formula & space group & theory & plasma frequency [eV] & rms Fermi velocity [×10⁵ m/s] & resistivity times mean free path [×10⁻¹⁶ Ω m²] & lowest plasma frequency [eV] & highest plasma frequency [eV] & resistivity times mean free path along best axis [×10⁻¹⁶ Ω m²] \\
\hline
Cr$_{2}$Rh$_{3}$Pt$_{4}$ & C2/m & r2SCAN & 3.05 & 2.15 & 12.6 & 2.93 & 3.18 & 11.3 \\
BaIrZn$_{2}$Al & P4/mmm & r2SCAN & 3.10 & 5.73 & 33.9 & 2.92 & 3.43 & 28.9 \\
LiCu$_{6}$Al & P$\bar{6}$m2 & r2SCAN & 6.61 & 9.12 & 10.9 & 6.09 & 7.55 & 8.90 \\
La$_{2}$CoInBi & P4/mmm & r²SCAN+rVV10 & 3.58 & 5.38 & 21.9 & 3.24 & 3.74 & 20.1 \\